Calculated properties

Within phonons alone in r2SCAN, at 300 K, Cu3In (space group I4/mmm) is found to have an electron mean free path λ at 300 K (r2SCAN) of 18.7 nm.

Within r²SCAN, Y3Ni2B2N3 (space group I4/mmm) (spin-orbit: if heavy) is found to have a r2SCAN logarithmically averaged phonon energy ħω_log, with the spin-orbit coupling correction if any of 36.0 meV, a clean-limit London penetration depth of 66 nm, a r2SCAN superconducting coherence length in the clean limit, including any spin-orbit correction of 452 nm, a relative width of the superconducting gap distribution on the Fermi surface in r2SCAN, with any spin-orbit coupling correction of 100 % and a product λ⟨ω²⟩ of EPC constant and mean square phonon frequency in r2SCAN, with any SOC correction of 942 meV².

Within r²SCAN, Al₂MgSiN₄ (space group I4̄2m) is found to have a net magnetization of 0.00 μ_B/atom.

Within r²SCAN, La₂B₅ (space group P2₁/c) is found to have a net magnetization of 0.00 μ_B/atom.

Within r²SCAN, the BeMgSiO₄(100) surface (space group Pnma) is found to have a specific surface energy of 0.99 J/m².

NbZrO₃N (space group Pca2₁) was studied in HSE, where its net magnetization equals 0.00 μ_B/atom.

the Ac₃C₄(111) surface (space group Cmmm) was studied in r²SCAN, where its work function φ equals 2.51 eV.

Within an optimally tuned hybrid with spin-orbit coupling, Hg(IO3)2 (space group Pca21) is found to have a theoretical E_gap of 4.40 eV.

CaO2 (space group C2/c) (gap: HSE06, wavelength: 589, thickness: 500) was studied in r2SCAN with independent particles and HSE06's gap, where absorption reaches 1 per μm, where its photon energy at which the absorption coefficient reaches 1 μm⁻¹ equals 5.49 eV.

BeErRbCl₆ (space group P1) (without spin polarization) was studied in r2SCAN+rVV10, where its heat of formation equals -2.28 eV per atom.

Within r²SCAN, the Ta₄ZrN₆(202̄3) surface (space group P6₃22) is found to have a specific surface energy of 2.48 J/m².

MnGe₃O₈ (space group Cmmm) was studied in r²SCAN, where its modulus of rigidity equals 146 GPa and its Young modulus equals 367 GPa.